Calculated properties

PBEsol ΔSCF on r²SCAN+rVV10 geometries run on bare monoclinic ZrO2(-111), Cl atom (in Cl4Si2; bonded to Si; Cl-Si 2.03 Å; one of 2 alike) of reacted Si2Cl6 (split into Cl4Si2 (on O and Zr) and 2 × Cl (on Zr)), coverage 0.75 per nm² (remark: its lab check passed, but had no case like this; other products may be lower) finished: Cl 2p3/2 XPS peak position on a binding-energy scale zeroed at the adsorbate-free surface's vacuum level and calibrated with one measured line = 205.38 eV
PBEsol ΔSCF on r²SCAN+rVV10 geometries run on non-crystalline Al₂O₃ carrying 7.2 fluorine atoms per nm² of surface, Cl atom (bonded to Hf; one of 4 alike) of intact adsorbed HfCl4, surface coverage 0.90 nm⁻² (remark: its lab check passed, but had no case like this; one small patch, and a learned potential made the glass; the surface is metastable, as it has a lower form; at best metastable, as a reacted form is lower) finished: Cl 2p3/2 XPS peak position on a binding-energy scale zeroed at the adsorbate-free surface's vacuum level and calibrated with one measured line = 204.59 eV
r²SCAN ΔSCF on r²SCAN+rVV10 geometries run on α-cristobalite SiO2(101) with 4.9 single silanols per nm², Cl atom (in Cl3GeH2HfO3; bonded to Hf; accepting an H bond from O; one of 3 alike) of the adsorbed product of the step Ge-O-H* + HfCl4 → Ge-O-HfCl3* + HCl (earlier: GeCl4 binds at O-H and loses Cl as HCl, then H2O replaces the grafted group's Cl with OH, releasing HCl (three times)), coverage 0.61 per nm² (remark: its lab check passed, but had no case like this; the product may have lower forms) finished: Cl 2p3/2 XPS peak position on a binding-energy scale zeroed at the adsorbate-free surface's vacuum level and calibrated with one measured line = 204.56 eV
r²SCAN ΔSCF on r²SCAN+rVV10 geometries run on bare (111)-oriented copper surface, Cl atom (bonded to 3 Cu of the surface) of reacted ClF (split into F (on Cu) and Cl (on Cu)), surface coverage 1.14 nm⁻² (remark: its lab check passed, but had no case like this; other products may be lower) finished: Cl 2p3/2 binding energy (referenced to the Fermi level, calibrated to one measured line) = 198.30 eV
PBEsol ΔSCF on r²SCAN+rVV10 geometries run on bare monoclinic HfO2(-111), Cl atom (bonded to Hf of the surface) of the adsorbed product of the step HfCl4 → HfCl3* + Cl*, coverage 0.76 per nm² (remark: its lab check passed, but had no case like this; the product may have lower forms) finished: Cl 2p3/2 XPS peak position on a binding-energy scale zeroed at the adsorbate-free surface's vacuum level and calibrated with one measured line = 202.68 eV
PBEsol ΔSCF on r²SCAN+rVV10 geometries run on Si(100)-(2×1) with the dangling bond of every dimer atom saturated by one F, Cl atom (in AlCl2; bonded to Al; Cl-Al 2.07 Å) of reacted AlCl3 (split into AlCl2F (with F from the slab, on F) and Cl (on Si)), surface coverage 0.85 nm⁻² (remark: its lab check passed, but had no case like this; other products may be lower) finished: Cl 2p3/2 XPS peak position on a binding-energy scale zeroed at the adsorbate-free surface's vacuum level and calibrated with one measured line = 205.12 eV
PBEsol ΔSCF on r²SCAN+rVV10 geometries run on bare NiSi (010) substrate (Pnma axes, b < a, c), Cl atom (bonded to Sn) of intact adsorbed SnCl4, surface coverage 0.89 nm⁻² (remark: its lab check passed, but had no case like this; the thin slab distorts; the surface is metastable, as it has a lower form; partly dissociated, with a bond stretched by over 18%; at best metastable, as a reacted form is lower; a charge-transfer final state, so the main line may lie higher) finished: Cl 2p3/2 binding energy (referenced to the Fermi level, calibrated to one measured line) = 198.36 eV
PBEsol ΔSCF on r²SCAN+rVV10 geometries run on (2×2)-O/Ru(0001) (0.25 ML, hcp hollow), Cl atom (bonded to 3 Ru of the surface) of reacted TiCl4 (split into Cl3Ti (on O and Ru) and Cl (on Ru)), surface coverage 0.99 nm⁻² (remark: its lab check passed, but had no case like this; other products may be lower) finished: Cl 2p3/2 binding energy (referenced to the Fermi level, calibrated to one measured line) = 198.89 eV
PBEsol ΔSCF on r²SCAN+rVV10 geometries run on fully oxygen-covered TiN(111), with the O adatoms extending the N sublattice and a third of them carrying H, Cl atom (bonded to Zr; accepting an H bond from O; one of 4 alike) of intact adsorbed ZrCl4, surface coverage 1.08 nm⁻² (remark: its lab check passed, but had no case like this; an idealized termination) finished: Cl 2p3/2 binding energy (referenced to the Fermi level, calibrated to one measured line) = 198.54 eV
PBEsol ΔSCF on r²SCAN+rVV10 geometries run on amorphous InGaZnO₄ bearing 6.9 OH groups per square nanometer, Cl atom (in Cl2HOZr; bonded to Zr; accepting an H bond from O; one of 2 alike) of the adsorbed product of the step O-ZrCl3* + H2O → O-ZrCl2(OH)* + HCl (earlier: ZrCl4 binds at O-H and loses Cl as HCl), surface coverage 0.86 nm⁻² (remark: its lab check passed, but had no case like this; one small patch, and a learned potential made the glass; the surface is metastable, as it has a lower form; the product may have lower forms) finished: Cl 2p3/2 XPS peak position on a binding-energy scale zeroed at the adsorbate-free surface's vacuum level and calibrated with one measured line = 202.92 eV
RPBE ΔSCF on r²SCAN+rVV10 geometries run on gaseous dichlorodioxotungsten (WO2Cl2), Cl atom (bonded to W; one of 2 alike), free molecule (remark: its lab check passed, but lacked some of these elements) finished: Cl 2p3/2 core-electron binding energy (CEBE) relative to vacuum after calibration to a single measured line = 206.75 eV, Cl 2p3/2 core-level shift (CLS) from the line of Cl bound to H in gas-phase HCl = -0.64 eV
PBEsol ΔSCF on r²SCAN+rVV10 geometries run on bare (111)-oriented aluminum surface, Cl atom (bonded to Al) of intact adsorbed AlCl3, surface coverage 0.91 nm⁻² (remark: its lab check passed, but had no case like this; a charge-transfer final state, so the main line may lie higher) finished: Cl 2p3/2 binding energy (referenced to the Fermi level, calibrated to one measured line) = 198.99 eV